DFT results

| crystal | symmetry | system | method | result |
|---|---|---|---|---|
| AlClO | Pmmn, no. 59 | electron carriers | HSE06+SOC | Seebeck coefficient S at T = 600 K and doping concentration 1e+18 cm⁻³ -462 μV/K; Seebeck coefficient S at T = 600 K and doping concentration 1e+19 cm⁻³ -267 μV/K; Seebeck coefficient S at T = 600 K and doping concentration 1e+20 cm⁻³ -102 μV/K |
| LuBi2O4I | P4/mmm | holes | r²SCAN+SOC | Seebeck coefficient S at T = 600 K and doping concentration 1e+18 cm⁻³ 679 μV/K; Seebeck coefficient S at T = 600 K and doping concentration 1e+19 cm⁻³ 481 μV/K; Seebeck coefficient S at T = 600 K and doping concentration 1e+20 cm⁻³ 284 μV/K; Seebeck coefficient S at T = 600 K and doping concentration 1e+21 cm⁻³ 105 μV/K |
| BGaO4Pb | Pnma, no. 62 | - | DFT (r2SCAN) | Pb-projected ⟨ω_ph⟩ 91 1/cm; Ga-projected ⟨ω_ph⟩ 228 1/cm; B-projected ⟨ω_ph⟩ 892 1/cm; O-projected ⟨ω_ph⟩ 494 1/cm |
| LaS3Y | Pnma, no. 62 | 300 K | DFT (r2SCAN) | median group velocity v_g of the heat carriers in the most thermally resistive direction 2.1 km s⁻¹; median lifetime of heat-carrying phonons along the direction of lowest thermal conductivity 9.7 ps |